DFT results

Crystal & Space group & Method & Result \\
\hline
Tl3HSe2O8 & C2/m & r²SCAN shifted to the HSE06 gap & direct absorption onset at α = 1 μm⁻¹ 5.00 eV; theoretical absorption threshold measured from the band-gap energy 0.02 eV; direct absorption onset at α = 10 μm⁻¹ 5.22 eV; direct optical absorption coefficient α at λ = 589 nm 0.00 per μm; theoretical maximum power conversion efficiency of a 0.5 μm thick solar cell from direct absorption 0.0 % \\
Ag$_5$IO$_6$ & R$\bar{3}$c, rhombohedral & r2SCAN & rate of change of the band gap with pressure 3.9 meV/GPa; theoretical derivative of the band gap with respect to ln V -0.39 eV; theoretical direct band gap deformation potential ∂E$_g$,dir/∂ln V -0.60 eV; bulk modulus 100 GPa \\
magnesium platinum silicide Mg$_3$Pt$_2$Si$_2$ & Pbcm, orthorhombic & r2SCAN & density of states at the Fermi level with spin-orbit coupling 0.25 per eV per atom; cohesive energy with SOC 4.24 eV/atom \\
Ba5Y8Zn4O21 & I4/m & r2SCAN & electron effective mass 2.40 m_0 \\